First-principles data

NbWMo2Se8 in Imm2, neutral V_Se (site 4 of 4), calculated in a cell of 24 atoms / GAM (remark: doubtful: the cells may differ in a second way, such as a distortion that only some of them made, so their differences needn't come from the stated change) / density of states within about 0.4 eV of the Fermi level: 0.193 states/eV per atom
Ir2AuTe4 in Fd-3m, I substituting for Te, 1 in 32 / BLYP / density of states within about 0.4 eV of the Fermi level: 0.375 states/eV per atom
ScOsGe in P-62m / LAK / density of states within about 0.4 eV of the Fermi level: 0.223 states/eV per atom
Au6Ag in P4/mmm, Ni_Ag, 1 in every 4 substituted / HSE06 / density of states within about 0.4 eV of the Fermi level: 0.230 states/eV per atom